transition-state theory on r2SCAN+rVV10 run on clean (110) surface of tungsten, reaction HfCp2Cl2 → C10H9Cl2Hf* + H* (by C-H scission; HfCp2Cl2 = dichlorobis(cyclopentadienyl)hafnium) at a full inhibitor layer of butanethiol (bound by BuSH → C4H9S* + ½ H2; 6.1 per nm²), less one molecule per cell,, 1.48 nm² slab cell, gas phase at 10 Pa (remark: not checked against measurements; the inhibitors move aside, over an unknown barrier; the reference layer relaxed to a lower form; with estimated vibrations) finished: Arrhenius activation energy of the reaction from the adsorbed state at 250 °C = 2.36 eV, log10 of the pre-exponential factor for the reaction from the adsorbed state in s⁻¹ at 250 °C = 12.0, log10 of the surface reaction rate constant relative to the adsorbed state, k in s⁻¹, T = 250 °C = -10.7, log10 of the reverse rate constant in s⁻¹ at 250 °C = 3.7, log10 of the reactive sticking coefficient at 250 °C = -23.4
optB88-vdW//r2SCAN+rVV10 run on bare Ru(0001), tricarbonyl(trimethylenemethane)ruthenium adsorbed on a full inhibitor layer of diethyl sulfide (bound by Et2S → C2H5S* + C2H5*; 2.5 per nm²), 1.57 nm² cell (remark: not checked against measurements) finished: molecular adsorption energy (negative if bound) = -0.83 eV
transition-state theory on ωB97M-V//r2SCAN+rVV10 run on amorphous SiO2 with 4.1 OH per nm², reaction [C4H9O3P]H* + Ru(EtCp)(dmpd) → [C4H9O3P]Ru(EtCp)* + Hdmpd (Ru(EtCp)(dmpd) = (2,4-dimethylpentadienyl)(ethylcyclopentadienyl)ruthenium) at a full inhibitor layer of butylphosphonic acid (bound by BuPO3H2 + OH* → PC4H10O3* + H2O; 3.4 per nm²), 1.45 nm² cell, gas at 10 Pa (remark: not checked against measurements; a higher saddle may lie on the way; an unconfirmed saddle; one patch of a glass that a learned potential made; the separated products may be too high; the slab has a lower form; with estimated vibrations) finished: common logarithm of the net per-site reaction rate in s⁻¹ at 250 °C, competition from other reactions ignored = -7.9, common logarithm of the net per-site reaction rate in s⁻¹ at 350 °C, competition from other reactions ignored = -6.7
r2SCAN+rVV10 run on TiN(111), with a full layer of O in the places of the next N, and H on one O in three, carrying the product of O-H* + Ru(dmbd)(CO)3 → O-Ru(CO)3(dmbd·H)*, reaction Ru(CO)3(dmbd·H)* + H2 → RuH(CO)3* + dmbd·H2, surface cell area 0.93 nm² (remark: not checked against measurements; a higher saddle may lie on the way; the reference surface relaxed to a lower form) finished: transition-state energy relative to the separated reactants = 0.75 eV
transition-state theory on optB88-vdW//r2SCAN+rVV10 run on clean (111) surface of copper, reaction [C6H13S]* + Ru(tmm)(CO)3 → [C6H13S]Ru(tmm)(CO)2* + CO (Ru(tmm)(CO)3 = tricarbonyl(trimethylenemethane)ruthenium) at a full inhibitor layer of hexanethiol (bound by HexSH → C6H13S* + ½ H2; 6.1 per nm²), less one molecule per cell,, 1.48 nm² slab cell, gas phase at 10 Pa (remark: not checked against measurements; a structure isn't fully relaxed; from a constrained structure, not a true saddle; with estimated vibrations) finished: log10 of the surface reaction rate constant relative to the adsorbed state, k in s⁻¹, T = 250 °C = -21.0, log10 of the reactive sticking coefficient at 250 °C = -32.4
r2SCAN+rVV10 run on model native oxide of W: a-WO₃, 4.1 OH nm⁻², tetrakis(dimethylamido)hafnium adsorbed on a full inhibitor layer of 3-hexyne (bound by hexyne + H* → C6H11*; 2.7 per nm²), less one molecule per cell,, surface cell area 1.46 nm² (remark: not checked against measurements; one patch of a glass that a learned potential made) finished: molecular adsorption energy (negative if bound) = -0.96 eV
transition-state theory on optB88-vdW//r2SCAN+rVV10 run on non-crystalline RuO₂ skin on Ru(0001) carrying 3.8 OH groups per nm² (native oxide of ruthenium, modelled), tetrakis(dimethylamido)hafnium adsorbed on a full inhibitor layer of pyridine (bound by pyridine → pyridine*; 1.9 per nm²), less one molecule per cell,, surface cell area 1.57 nm² (remark: not checked against measurements; its electronic state is in doubt; one patch of a glass that a learned potential made; with estimated vibrations) finished: k_B T² d ln k_des/dT for molecular desorption at 250 °C = 2.03 eV, decadic logarithm of the molecular desorption rate constant in s⁻¹ at 150 °C = -2.0, decadic logarithm of the molecular desorption rate constant in s⁻¹ at 250 °C = 2.6, decadic logarithm of the molecular desorption rate constant in s⁻¹ at 350 °C = 5.8
r2SCAN+rVV10 run on amorphous HfO₂ with 6.7 OH/nm², ZrCl4 adsorbed on a full inhibitor layer of aniline (bound by aniline + OH* → C6H6N* + H2O; 4.2 per nm²), less one molecule per cell,, surface cell area 1.19 nm² (remark: one patch of a glass that a learned potential made) finished: shortest distance from the molecule's Cl to the surface's Hf = 3.13 Å, shortest distance from the molecule's Zr to the surface's O = 2.13 Å, elevation of the precursor's Zr above the highest non-hydrogen atom of the undisturbed layer = -3.8 Å, net Bader charge of the adsorbed molecule = -0.14 e